First-principles data

Q: What does LAK give for FeCaS2O8 [C2/m]?
A: The magnetic moment is 0.33 μB/atom.

Q: What does GGA-PBEsol give for Co4GeSi [P4/mmm] (on the lattice of Pt4GeSi)?
A: The magnetic moment is 0.56 μB/atom.

Q: What does r²SCAN+rVV10 give for nickel indium sulfide [C2/m]?
A: The magnetic moment is 0.00 μB/atom.

Q: What does GGA-PBEsol give for L12 GaFe3 ([001], [110] shear strain component = +1.5%)?
A: The magnetic moment is 1.71 μB/atom.